triclinic MgSnPb2TeS3 (space group P-1, no. 2)
functional: optPBE-vdW
computed energy band gap: 0.49 eV

MnRhPtAl (space group F-43m)
functional: PET-OMat-S (machine-learned potential)
mean atomic volume: 14.3 Å3/atom